* gas-phase ligand exchange Hf(N(CH3)2)3Cp + AlCl3 → Hf(N(CH3)2)3Cl + AlCpCl2: ωB97X-D3(BJ) new Hf–Cl bond length in the first product 2.41 Å, Hf–Cl Mayer bond order in the first product (new bond) 1.01, Hirshfeld charge of Hf in the first product 0.65 e, interatomic distance R(Al-C) of the newly created bond in the second product 2.19 Å, Mayer's bond order for the new aluminum-carbon bond in the second-listed product 2.18, charge on the aluminum centre in the second product by Hirshfeld partitioning 0.46 e